HSE06 on r2SCAN geometries predicts that an O atom (bonded to 2 In and 2 Ga; to 1 In and 2 Ga without the defect; 3.93 Å from the defect) at an O vacancy (charge +2; the missing O was bonded to 3 In and 1 Ga; nearest metals In at 2.3 Å, In at 2.3 Å, Ga at 2.5 Å, In at 2.9 Å and Ga at 3.6 Å) in amorphous indium-gallium oxide (1:2 In:Ga) (remark: such values missed their lab check; a learned potential made the glass; includes a lasting rearrangement of the glass) has a ¹⁷O quadrupole coupling C_Q (eQV_zz/h) of 2.84 MHz.

LAK on r2SCAN geometries predicts that an O atom (bonded to 3 Ga at 1.86 to 1.91 Å) in amorphous indium-gallium oxide (1:1 In:Ga) (quenched, defect-free, sample ID 5) (remark: such values missed their lab check; a learned potential made the glass) has a ¹⁷O quadrupole coupling C_Q (eQV_zz/h) of 5.70 MHz.

DFT-r2SCAN gives an O atom (bonded to 2 In and 2 Zn; 2.57 Å from the defect) at an O vacancy with one H 2.1 Å away (charge -1; as H on metal; the missing O was bonded to 1 In and 3 Zn; the metals nearest to the vacant site are Zn at 1.6 Å, Zn at 1.9 Å, In at 2.0 Å, Zn at 2.7 Å and Zn at 3.3 Å) in amorphous In-Ga-Zn oxide (In:Ga:Zn = 3:1:1) (remark: such values missed their lab check; a learned potential made the glass; it may ionize in a larger cell; metals trap two of the electrons, and in HSE06 such forms are almost never as stable as charge +1) a ¹⁷O quadrupole coupling C_Q (eQV_zz/h) of 4.98 MHz and an EFG tensor asymmetry of 0.65.

DFT-r2SCAN gives an O atom (bonded to 4 In; 2.46 Å from the defect) at interstitial H (charge +1; as a hydroxyl; nearest metals In at 2.6 Å, Zn at 2.6 Å, In at 2.7 Å, In at 2.7 Å and In at 3.0 Å) in amorphous indium-zinc oxide (2:1 In:Zn) (remark: such values missed their lab check; a learned potential made the glass; includes a lasting rearrangement of the glass) a ¹⁷O quadrupole coupling C_Q (eQV_zz/h) of -1.98 MHz and an EFG tensor asymmetry of 0.74.